{"formula": "ScBiSe", "sg": "P4/nmm, #129", "case": "neutral Bi_Se, 24-atom cell", "xc": "r²SCAN", "mean outward shift of the defect site's first shell of neighbours [Å]": 0.053, "largest shift of a host atom [Å]": 0.076}
{"formula": "SrLaAu3(010)", "sg": "Cmcm, #63", "case": "14.3 Å film", "xc": "GGA-PBEsol", "surface energy [J/m²]": 0.8}
{"formula": "URuB4(010)", "sg": "Cmmm, #65", "case": "4.7 Å film", "xc": "PET-MAD-S 1.6 (machine-learned potential)", "surface energy [J/m²]": 2.9}
{"formula": "MnCo3Al2(101)", "sg": "P4/mmm, #123", "case": "5.4 Å film", "xc": "GGA-PBEsol", "mean distance to the nearest neighbour [Å]": 2.388, "distance between the film's outermost nuclei [Å]": 4.311, "shortest distance between two atoms [Å]": 2.379}
{"formula": "Ir3Si7", "sg": "Im-3m", "case": "neutral Si vacancy (next to 3 Ir and 1 Si), 40-atom cell", "xc": "r²SCAN", "mean outward shift of the defect site's first shell of neighbours [Å]": 0.189, "largest shift of a host atom [Å]": 0.415}
{"formula": "Ag8Cu(001)", "sg": "P-1, #2", "case": "6.1 Å film", "xc": "r2SCAN+D3(BJ)-ATM", "remark": "doubtful: it includes the strain energy of another functional's geometry", "surface energy [J/m²]": 1.3}
{"formula": "Mo2SSe2Te", "sg": "Cm", "case": "As substituting for Te (site 2 of 2), 1 in 4", "xc": "MACE-MPA-0+D3(BJ) (machine-learned potential)", "substitution energy [eV]": 0.5}
{"formula": "stannite CZGS", "sg": "No. 121", "case": "boron-for-copper substitution, 1/8 substitution", "xc": "HSE", "calculated gap between filled and empty levels [eV]": 0.000}
{"formula": "Fe2IrAl3(110)", "sg": "P4/mmm, #123", "case": "8.2 Å film", "xc": "HSE", "magnetic moment [μB per atom]": 0.9}
{"formula": "rammelsbergite (NiAs2)", "sg": "Pnnm, #58", "case": "(100) surface, 4.7 Å film", "xc": "r2SCAN+rVV10", "remark": "doubtful: it includes the strain energy of another functional's geometry", "surface energy [J/m²]": 1.7}
{"formula": "LiNbO2", "sg": "P63/mmc", "case": "Na substituting for Nb, 1 in 8", "xc": "DFT-LDA", "net spin moment of the cell [μB]": 0.000, "largest spin moment on one atom [μB]": 0.000}
{"formula": "paramontroseite VO2", "sg": "Pnma, #62", "case": "Fe_V, 1 in 8", "xc": "r²SCAN", "lattice constant a [Å]": 9.238, "lattice constant b [Å]": 2.875, "lattice constant c [Å]": 4.814, "mean distance from the doped site to its 6 nearest neighbours [Å]": 1.984, "change in volume per atom [%]": 0.984}
{"formula": "LiCrP2O7", "sg": "P2_1, #4", "case": "N_O (site 1 of 7), 1 in 28", "xc": "r²SCAN", "lattice constant a [Å]": 4.807, "lattice constant b [Å]": 8.015, "lattice constant c [Å]": 6.932, "mean distance from the doped site to its nearest neighbour [Å]": 1.582, "change in volume per atom [%]": 0.371}
{"formula": "Ga3Al2P4Sb(010)", "sg": "Imm2, #44", "case": "4.0 Å film", "xc": "PET-OMat-S (machine-learned potential)", "surface energy [J/m²]": 0.5}
{"formula": "CaSe2O5", "sg": "C2/c, #15", "case": "neutral Cu_i, 32-atom cell", "xc": "r2SCAN0", "remark": "doubtful: differences from other cells or methods may come from unequal k-meshes, smearings or other settings", "largest spin moment on one atom [μB]": 0.189}
{"formula": "V2MnPd8", "case": "(100)-oriented film, about 13 Å thick (on the ordered crystal's own axes), with Au for the outermost Pd", "xc": "r²SCAN", "density of states within about 0.2 eV of the Fermi level [states/eV per atom]": 0.676, "spin polarisation near the Fermi level [%]": 38.66, "largest spin moment on one atom [μB]": 4.318}
{"formula": "CdHg6Te7", "sg": "Cm", "case": "I substituting for Te (site 2 of 7), 1 in 21", "xc": "GGA-PBEsol", "remark": "doubtful", "substitution energy [eV]": -0.1}
{"formula": "CrPtNi3(100)", "sg": "C2/m, #12", "case": "12.7 Å film", "xc": "HSE", "calculated band gap [eV]": 0.0}
{"formula": "Ta4AlSi", "sg": "I422, #97", "xc": "HSE", "calculated band gap [eV]": 0.0}
{"formula": "LiMgLa2Rh2Si4", "sg": "C222, #21", "xc": "r²SCAN", "mean distance from Li to its 4 nearest neighbours [Å]": 2.462}
{"formula": "Hf2Sb(001)", "sg": "I4/mmm, #139", "case": "18.9 Å film", "xc": "GGA-PBEsol", "work function [eV]": 4.2}
{"formula": "MgZr2N3", "sg": "Pnma, #62", "case": "Co_Mg, 1 in 8", "xc": "r²SCAN", "lattice constant a [Å]": 6.398, "lattice constant b [Å]": 4.529, "lattice constant c [Å]": 9.566, "mean distance from the doped site to its 6 nearest neighbours [Å]": 2.320, "change in volume per atom [%]": -0.202}
{"formula": "YScAlIn3Te6", "sg": "C2, #5", "xc": "optB86b-vdW", "remark": "doubtful: it includes the strain energy of another functional's geometry", "formation energy [eV per atom]": -0.7}
{"formula": "CaScTaIr2", "sg": "I-4m2", "case": "(100) surface, 8.7 Å film", "xc": "HSE", "calculated band gap [eV]": 0.0}